formula & symmetry & system & functional & remark & surface formation energy [J m⁻²] \\
\hline
BaSi$_6$N$_8$(011) & Imm2, orthorhombic & - & r²SCAN & - & 2.3 \\
yttrium hafnium nitride (Y$_3$Hf$_2$N$_4$) & C2/m, monoclinic & (101) facet & r²SCAN & - & 1.5 \\
HoFe2Si2 & No. 139 & (103) surface plane & r²SCAN & - & 1.7 \\
In$_3$SbS$_6$(101) & P2$_1$/m, monoclinic & - & r2SCAN+rVV10 & - & 0.3 \\
intermetallic Tc$_7$Ni$_9$(111) & I4/mmm, tetragonal & - & r²SCAN & - & 2.4 \\
calcium copper silicide (Ca$_3$Cu$_4$Si$_4$) & Immm, orthorhombic & (310) facet & r²SCAN & perhaps lowered by a distortion & 1.0 \\
HgMn2Te4 & Fd-3m & (311) surface & r²SCAN & - & 0.3 \\
yttrium cobalt iodide (Y$_2$Co$_2$I) & P6$_3$/mmc, hexagonal & (0001) facet & r²SCAN & - & 0.3 \\
Fe$_4$CoSiB$_2$(105) & I4/mcm, tetragonal & - & r²SCAN & - & 2.4 \\
EuGe2-type CaSi$_2$(10$\bar{1}$1) & P$\bar{3}$m1, trigonal & - & r²SCAN & - & 0.8 \\
strontium tantalum oxide (Sr$_3$Ta$_2$O$_8$) & C2/c, monoclinic & (11$\bar{1}$) facet & r²SCAN & - & 0.6 \\
scandium titanium oxide (Sc$_2$Ti$_2$O$_7$) & C2/c, monoclinic & (010) facet & r²SCAN & - & 1.1 \\
potassium sulfide (K$_2$S$_3$) & Cmc2$_1$, orthorhombic & (111) facet & r2SCAN+rVV10 & - & 0.3 \\
yttrium molybdenum nitride (YMoN$_2$) & P$\bar{1}$, triclinic & (20$\bar{1}$) facet & r²SCAN & - & 1.1 \\
Ti$_3$B$_3$N(010) & Cmcm, orthorhombic & - & r²SCAN & - & 2.1 \\
barium rhodium germanide (BaRh$_2$Ge$_2$) & I4/mmm, tetragonal & (001) facet & r²SCAN & - & 0.8 \\
sodium copper telluride (NaCu$_2$Te$_2$) & P$\bar{3}$m1, trigonal & (10$\bar{1}$1) facet & r2SCAN+rVV10 & - & 0.3 \\
VCo2Ni & R-3m & (0001) surface & r²SCAN & - & 2.4 \\
ZnAl2GeN4 & Pmn21 & (100) surface & r2SCAN+rVV10 & - & 2.4 \\
hafnium nickel arsenide (Hf$_4$NiAs) & I422, tetragonal & (111) facet, without spin polarization & r²SCAN & - & 2.0 \\
Li$_5$PSe$_4$Cl$_2$(11$\bar{2}$) & Cm, monoclinic & - & r2SCAN+rVV10 & - & 0.4 \\
Li2TaN2F & P-3m1 & (01-12) surface & r2SCAN+rVV10 & - & 1.0 \\
Nb$_2$O$_2$(Se$_2$O$_5$)(SeO$_3$)$_2$(011) & Pc, monoclinic & - & r2SCAN+rVV10 & - & 0.6 \\
manganese indium chromium selenide (Mn$_2$InCr$_3$Se$_8$) & R$\bar{3}$m, rhombohedral & (0001) facet & r²SCAN & may be polar & 0.6 \\